Task: estimate the DFT (PBEsol) result for a (010) slab of monoclinic Si (P2_1/m) (H-capped slab of thickness 7.7 Å).
Answer: surface energy relative to the bulk and H2 molecules 0.135 J/m²

Task: estimate the r2SCAN meta-GGA result for a (010) slab of monoclinic ordered Sn0.5Ge0.25Si0.25 (P2_1/m) (H-capped slab of thickness 4.3 Å).
Answer: surface energy relative to the bulk and H2 molecules 0.344 J/m²

Q: What does MACE-MPA-0 (machine-learned potential) give for a (001) slab of orthorhombic ordered Sn0.25Ge0.75 (Cmcm) (H-capped slab of thickness 6.3 Å)?
A: The surface energy relative to the bulk and H2 molecules is 0.357 J/m².

Task: estimate the DFT-LDA result for a (001) slab of tetragonal SnGe2 (I4_1/amd) (H-capped slab of thickness 13.5 Å).
Answer: surface energy relative to the bulk and H2 molecules 0.199 J/m²